Within MACE-MPA-0 (machine-learned potential), Nb2CO in R-3m is found to have a volume of 11.6 Å³/atom.
MnZrO3 in R3c, No. 161 was studied in DFT (PBE) (remark: not the ground state), where its largest spin moment on one atom equals 4.488 μB.
Rb2CaH4 in I4/mmm, No. 139 was studied in PET-MAD-S 1.6 (machine-learned potential), where its lowest optical phonon at the zone centre (negative if imaginary) equals 61.99 cm⁻¹.
SnSi4Ge5 in I-4m2, No. 119 was studied in r²SCAN+SOC, where its mean electron effective mass equals 0.28 m_e.